Calculated properties

crystal  symmetry  case  theory  remark  result
GeNb₂O₆  Cc  point defect As_Ge  r2SCAN with HSE06 band edges  further charges may be stable  photoluminescence linewidth at 300 K for recombination of a valence-band hole with the defect in charge state 0 0.49 eV
C-type Y₂O₃  -  Hf_Y–Si_Y pair  HSE06  shallow levels aren't counted  upper limit of the stable charge-state range 3 e; min. stable charge state -2 e
La₃Ni₄P₄O₂  I4/mmm  (0 0 1) facet, terminated by P over 2 Ni  r2SCAN  -  work function Φ 5.21 eV
Y2OS2  P21/c  neutral Y vacancy, site 4e at 0.36 0.55 0.25, Y-rich  r2SCAN  -  formation enthalpy 9.63 eV
4H-SiC  -  Oᵢ–Oᵢ pair  HSE06  -  E_bind for Fermi level in the middle of the gap (positive if bound) 1.14 eV; E_bind for Fermi level at the conduction band minimum (positive if bound) 0.09 eV; E_bind for neutral pair from neutral constituents (positive if bound) 1.14 eV
ilmenite ZnSnO₃  -  point defect V_O⁰, O-rich chemical potentials  r2SCAN  -  formation energy before geometry optimization 4.60 eV; change in total magnetic moment 0.0 Bohr magnetons
2H-AgCoO₂  -  point defect V_O, in the growth environment that most promotes this defect  r2SCAN with HSE06 band edges  further charges may be stable  charge-state 0 formation energy (EF at the VB maximum) 2.43 eV
CaGaO(BO3)  Ccc2  Si on B's site, in the growth that favours it most  r2SCAN with HSE06 band edges  -  E_form (EF at midgap) 0.66 eV